When the complex formed by a sulfur dopant on an oxygen site and a tungsten dopant on a hafnium site (S_O–W_Hf) in monoclinic HfO2 [P21/c] (charge -1, spin 3/2, on the O site with 3 Hf at a mean 2.08 Å, about C1 symmetry, nucleus: W with 5 O at 2.02 to 2.20 Å and 1 S at 2.29 Å, part of the defect and with the most spin) is calculated with PBEsol on HSE06 geometries (remark: transition-metal guests' couplings missed their lab check; the orbital term is left out, and may be large; the isotropic part lacks core polarization), the axial part b of the tungsten-183 hyperfine interaction (A∥ = a_iso + 2b) is 2.14 MHz.
When the complex formed by a tungsten dopant on a hafnium site and an oxygen self-interstitial (W_Hf–O_i) in HfZrO4 [Pc] (polar orthorhombic phase, Hf and Zr in alternate (001) planes, charge -2, spin 1, about C1 symmetry, nucleus: W with 7 O at 1.98 to 2.28 Å, part of the defect and with the most spin) is calculated with r2SCAN on HSE06 geometries (remark: transition-metal guests' couplings missed their lab check; the orbital term is left out, and may be large; the isotropic part lacks core polarization; in a test radical the isotropic part was over 25% off the all-electron value), the axial part b of the tungsten-183 hyperfine interaction (A∥ = a_iso + 2b) is 8.14 MHz.